Calculated properties

1. a-InGaZnO4 with a surface OH coverage of 6.9 per nm², reaction [C4H9S]* + Hf(NMe2)4 → NMe2* + [C4H9S]Hf(NMe2)3 (Hf(NMe2)4 = tetrakis(dimethylamido)hafnium) at a full inhibitor layer of butanethiol (bound by BuSH + OH* → C4H9S* + H2O; 5.2 per nm²), surface cell area 1.16 nm²: rev-vdW-DF2//r2SCAN+rVV10 (remark: not checked against measurements; one patch of a glass that a learned potential made; the separated products may be too high; the slab has a lower form) reaction energy between isolated reactants and isolated products 1.06 eV
2. a-SiO2 with a surface OH coverage of 4.1 per nm², reaction O-H* + CoCp2 → O-Co(C5H5)* + CpH (CoCp2 = bis(cyclopentadienyl)cobalt) at a full inhibitor layer of acetic acid (bound by AcOH + OH* → C2H3O2* + H2O; 3.4 per nm²), 1.45 nm² supercell, gas pressure 10 Pa: transition-state theory on r2SCAN+rVV10 (remark: not checked against measurements; an unconfirmed saddle; one patch of a glass that a learned potential made; the slab has a lower form; with estimated vibrations) Ea(from adsorbed state, 250 °C) in the Arrhenius rate law 1.50 eV, log10 of the attempt frequency for reaction from the adsorbed state in s⁻¹ at 250 °C 10.9, log10 of the forward rate constant from the adsorbed state (s⁻¹) at 250 °C -3.6, log10 of the rate constant of the reverse reaction in s⁻¹ at 250 °C 10.1, base-10 logarithm of the reactive sticking coefficient, 250 °C -15.0